First-principles data

At the PBE+D3(BJ) level, MoAsI (R3m) (+1% [1-100] uniaxial strain) shows a cell volume per atom of 21.4 Å^3/atom.